Q: What does r2SCAN give for Rh₃Co₄Pt in Pmm2, No. 25?
A: The net magnetization is 1.4 Bohr magnetons per atom.

Task: estimate the HSE06 result for PtV2Ge4 in R-3m (on the lattice of PtNi2Ge4).
Answer: net magnetization 0.6 Bohr magnetons per atom

Task: estimate the PBEsol+U+SOC result for NdAlH₆ in R3̄m, No. 166 (remark: not the ground state).
Answer: net magnetization 0.4 Bohr magnetons per atom

Q: What does r2SCAN give for Fe₃Pd₃Pt₂Ni₂ in Pm, No. 6?
A: The net magnetization is 1.2 Bohr magnetons per atom.

Task: estimate the PBEsol result for U₂Rh₂Sn in P4/mbm, No. 127 (biaxially strained by +4.5% in the (001) plane, cell otherwise fixed).
Answer: net magnetization 0.6 Bohr magnetons per atom

Q: What does PBEsol give for EuAu₃Ga in I4mm, No. 107?
A: The net magnetization is 1.4 Bohr magnetons per atom.

Task: estimate the r2SCAN result for Co₇LiCu₄ in Pmm2, No. 25.
Answer: net magnetization 1.0 Bohr magnetons per atom

Q: What does r2SCAN+D3(BJ) give for VSn₄Te₁₀ in P3̄m1, No. 164 (under uniaxial strain of -3% in the [112̄0] direction, other dimensions fixed) (remark: doubtful: it relaxed to a cell whose proportions differ from the given one's by over 8%)?
A: The net magnetization is 0.1 Bohr magnetons per atom.

Q: What does PBEsol+SOC give for Sc6Ru4FeCo in P4/mmm (+2% uniaxial strain along [100])?
A: The net magnetization is 0.1 Bohr magnetons per atom.

Task: estimate the N12 result for C₁₂H₁₂Cl₄CuN₂ in P1̄, No. 2.
Answer: net magnetization 0.0 Bohr magnetons per atom

Q: What does r2SCAN give for Ti₂MnFe in P4/mmm, No. 123 (P4/mmm ordered phase, 67% dissimilar pairs) (remark: doubtful)?
A: The net magnetization is 0.2 Bohr magnetons per atom.

Q: What does optPBE-vdW give for VZrPt₂S₈ in P3m1, No. 156?
A: The net magnetization is 0.1 Bohr magnetons per atom.